r2SCAN meta-GGA run on ReIr₅ (Cmmm, no. 65), -1.5% biaxial strain in the (001) plane (remark: without LO-TO splitting) finished: maximum zone-center phonon frequency (no LO-TO splitting) = 217 cm^-1
HSE06 hybrid DFT run on Ti₂AgAl₃ (R3̄m, no. 166) finished: single-crystal elastic constant C13 = 59.86 GPa, single-crystal elastic constant C33 = 254.6 GPa, single-crystal elastic constant C44 = 75.51 GPa, largest local magnetic moment (spin contribution) = 0.931 Bohr magnetons, Poisson's ratio (Hill) = 0.227, longitudinal acoustic velocity (polycrystalline average) = 6.802 km s⁻¹
HSE06+D3(BJ) run on HfSSe (P3m1), at 0.5 GPa (remark: without LO-TO splitting) finished: maximum zone-center phonon frequency (no LO-TO splitting) = 340 cm^-1
DFT (PBEsol) run on LaYCu₂Al₆ (Amm2, no. 38), on the lattice of LaYCu2In6 (remark: without LO-TO splitting) finished: maximum zone-center phonon frequency (no LO-TO splitting) = 242 cm^-1
r2SCAN meta-GGA run on Nb5Ir (Cmmm) finished: ΔEf = -0.27 eV/atom
MACE-MPA-0 (machine-learned potential) run on SrMgPd₂ (R3̄m, no. 166) finished: ΔEf = -0.62 eV/atom
r2SCAN meta-GGA run on MgIn₂Ru₃Ir₃Sn₃ (Imm2, no. 44) finished: atomic volume = 16.2 Å³/atom
DFT (PBEsol) run on Rb₂AgRhH₆ (P3̄m1, no. 164), -4.5% biaxial strain in the (0001) plane, other dimensions held finished: frequency of the lowest Γ-point optical mode (negative values denote imaginary frequencies) = 39.85 cm^-1, mean clamped-ion dielectric constant = 4.000, long-wavelength refractive index n∞ averaged over polarisation directions = 2.000, extraordinary minus ordinary refractive index = 0.482
MACE-MPA-0 (machine-learned potential) run on Ca₃SrO₄ (Cmmm, no. 65) finished: ΔEf = -3.01 eV/atom
r2SCAN+SOC run on YZrInAl (P4mm, no. 99) finished: DOS within ~0.2 eV of EF = 0.728 states/eV per atom
DFT (PBEsol) run on TaMoZn4 (F-43m) (remark: without LO-TO splitting) finished: maximum zone-center phonon frequency (no LO-TO splitting) = 360 cm^-1
r2SCAN meta-GGA run on Tl2ZrCl4IBr (Cm), +4.5% biaxial strain in the (001) plane (remark: without LO-TO splitting) finished: maximum zone-center phonon frequency (no LO-TO splitting) = 300 cm^-1
DFT (PBEsol) run on B₆As₅N (P31m, no. 157) finished: bulk modulus K = 162 GPa
HSEsol run on Pt3Se4Te2 (P3m1), -0.8% uniaxial strain along [11-20] finished: DOS within ~0.2 eV of EF = 0.214 states/eV per atom
GAM run on cubic MgO₂ finished: frequency of the lowest Γ-point optical mode (negative values denote imaginary frequencies) = 225.9 cm^-1
DFT (PBEsol) run on Si₅C₃ (R3m, no. 160), -2% uniaxial strain along [0001] finished: DOS within ~0.2 eV of EF = 0.171 states/eV per atom, E(ε) − E(0) = 3.927 meV atom⁻¹, stress along the uniaxial loading direction (positive for tension) = -4.217 GPa